Q: What does r²SCAN+rVV10 give for monoclinic Ba2GeSe4 [P21/m]?
A: The density ρ is 5.13 g/cm³, the energy relative to the most stable decomposition products is -47 meV atom⁻¹ and the cohesive energy is 4.36 eV atom⁻¹.

Q: What does DFT (r2SCAN) give for trigonal Lu2CoGa3 [P-3m1]?
A: The density ρ is 9.51 g/cm³, the energy relative to the most stable decomposition products is 15 meV atom⁻¹, the cohesive energy is 4.23 eV atom⁻¹ and the total density of states (TDOS) at EF is 0.28 per eV per atom.

Task: estimate the DFT (r2SCAN) result for KZnP [P63/mmc].
Answer: density ρ 3.11 g/cm³, energy relative to the most stable decomposition products -106 meV atom⁻¹ and cohesive energy 2.50 eV atom⁻¹

Task: estimate the DFT (r2SCAN) result for orthorhombic BaCoN [Pnma].
Answer: density ρ 5.62 g/cm³, energy relative to the most stable decomposition products -71 meV atom⁻¹ and cohesive energy 4.40 eV atom⁻¹

Task: estimate the DFT (r2SCAN) result for triclinic Li5Mn6O12 [P1].
Answer: density ρ 4.24 g/cm³, energy relative to the most stable decomposition products 35 meV atom⁻¹ and cohesive energy 4.83 eV atom⁻¹

Task: estimate the DFT (r2SCAN) result for gamma2-Mn5Al8 [R3m].
Answer: density ρ 4.33 g/cm³, energy relative to the most stable decomposition products 107 meV atom⁻¹, cohesive energy 3.64 eV atom⁻¹ and total density of states (TDOS) at EF 0.41 per eV per atom

Q: What does DFT (r2SCAN) give for double perovskite lanthanum zinc titanate?
A: The density ρ is 6.54 g/cm³, the energy relative to the most stable decomposition products is -2 meV atom⁻¹ and the cohesive energy is 6.38 eV atom⁻¹.

Task: estimate the DFT (PBEsol) result for cubic TiCr2 [Fd-3m].
Answer: density ρ 6.48 g/cm³, energy relative to the most stable decomposition products -74 meV atom⁻¹ and total density of states (TDOS) at EF 0.53 per eV per atom

Q: What does DFT (r2SCAN) give for orthorhombic BaTi3Nb4O17 [Cmcm]?
A: The density ρ is 4.86 g/cm³, the energy relative to the most stable decomposition products is 15 meV atom⁻¹ and the cohesive energy is 6.72 eV atom⁻¹.

Q: What does DFT (r2SCAN) give for cubic Hf3Zn3C [Fd-3m]?
A: The density ρ is 11.33 g/cm³, the energy relative to the most stable decomposition products is -21 meV atom⁻¹, the cohesive energy is 4.99 eV atom⁻¹ and the total density of states (TDOS) at EF is 0.58 per eV per atom.

Task: estimate the r²SCAN+rVV10 result for alpha-lead dioxide [Pbcn].
Answer: density ρ 9.79 g/cm³, energy relative to the most stable decomposition products -57 meV atom⁻¹ and cohesive energy 3.96 eV atom⁻¹
Experimentally, PbO2 (Pbcn) has a density of 9.8 g/cm³ (α, columbite, X-ray density). Experimentally, PbO2 (P42/mnm) has a cohesive energy of 3.34 eV per atom (heats of formation).

Q: What does r²SCAN+rVV10 give for alpha-BaZn2P2?
A: The density ρ is 5.25 g/cm³, the energy relative to the most stable decomposition products is -127 meV atom⁻¹ and the cohesive energy is 3.39 eV atom⁻¹.